DFT results

Compound  Symmetry  Case  Method  Remark  Result
rhombohedral Cd4S3Se  R3m  Se interstitial  r2SCAN+rVV10 with HSE06 band edges  -  unpaired electrons (charge +2) 0.00; unpaired electrons (charge +1) 1; unpaired electrons (charge 0) 0.00
monoclinic N3NbSr2  C2/c  Nb-site vacancy  r2SCAN with HSE06 band edges  further charges may be stable  unpaired electrons (charge -1) 2; unpaired electrons (charge -3) 2
spinel Y2MgS4  Fd-3m  Y vacancy  r2SCAN with HSE06 band edges  further charges may be stable  unpaired electrons (charge +3) 0.00; unpaired electrons (charge +1) 0.00
Y4Zr3O12  P-1  Co on Zr's site, site 1a at 0 0 0  r2SCAN with HSE06 band edges  -  unpaired electrons (charge +3) 2
wolframite indium orthotantalate  P2/c  Ta-site vacancy  r2SCAN with HSE06 band edges  -  unpaired electrons (charge +3) 2
orthorhombic AlO6Y3  Cmc21  Y interstitial  r2SCAN with HSE06 band edges  -  unpaired electrons (charge -1) 2
RbKS  Pnma  P on S's site  r2SCAN+rVV10 with HSE06 band edges  -  unpaired electrons (charge +1) 2
orthorhombic HgMg3O4  Cmmm  Mg interstitial  r2SCAN with HSE06 band edges  -  unpaired electrons (charge +2) 0.00; unpaired electrons (charge +1) 1; unpaired electrons (charge 0) 0.00